First-principles data

Al2Sc3N5 (space group Immm, orthorhombic)
functional: PET-OMat-S (machine-learned potential)
volume per atom: 10 Å³/atom